First-principles data

crystal	symmetry	functional	formation enthalpy [eV/atom]
YInN$_2$	P4/mmm	DFT-PBEsol	-0.84
Ru$_2$IrNiSi$_8$	R3m	DFT-PBE	-0.35
LiNbBr$_3$	P6$_3$/mmc	DFT-PBE	-0.87
InAuO	Cmme	DFT-PBE	-0.32